DFT results

transition-state theory on RPBE//r2SCAN+rVV10 run on hydroxylated α-cristobalite SiO2(101) with 4.9 single silanols per nm², reaction O-Sn(NMe2)3* + OH → O-Sn(NMe2)2(NMeCH2)* + H2O (hydrogen abstraction by a radical; following O-H* + Sn(NMe2)4 → O-Sn(NMe2)3* + HNMe2; the grafted Sn is bonded to one O of the surface), slab model with a 1.63 nm² lateral cell (remark: not checked against measurements; depends on whether the radical takes a hydrogen bond; the products lie above the transition state; the surface has already gained unpaired spins) finished: log10 of the rate coefficient in s⁻¹ for crossing the barrier out of the adsorbed state at 100 °C = 7.7, log10 of the rate coefficient in s⁻¹ for crossing the barrier out of the adsorbed state at 200 °C = 8.6, log10 of the rate coefficient in s⁻¹ for crossing the barrier out of the adsorbed state at 300 °C = 9.2, log10 of the rate coefficient in s⁻¹ for crossing the barrier out of the adsorbed state at 400 °C = 9.7
HSE06 ΔSCF on r2SCAN+rVV10 geometries run on clean surface of InGaZnO4 in the amorphous phase, surface Zn atom (bonded to 3 O, and to N of the adsorbate; 1.5 Å below the adsorbate-free surface's top heavy atom) beside intact adsorbed trisilylamine, 0.86 nm⁻² coverage (remark: its lab check passed, but had no case like this; one small patch, and a learned potential made the glass; at best metastable, as a reacted form is lower) finished: EB(Zn 2p3/2) − EB(substrate Zn 2p3/2) = 0.26 eV